DFT results

r2SCAN+rVV10 run on Si(001)-(2×1):H surface, apart from the reacting sites, reaction GeCl4(g) → GeCl3* + Cl* (dissociative adsorption) at the two atoms of one dimer (bare Si and bare Si), slab model with a 2.36 nm² lateral cell finished: TS distance between the Ge and Si atoms that become bonded = 3.17 Å, TS distance between the Cl and Si atoms that become bonded = 3.96 Å, d(Ge–Cl) at the TS (bond cleaved) = 2.15 Å, lower-bound estimate of the transition structure's imaginary frequency = 73 cm-1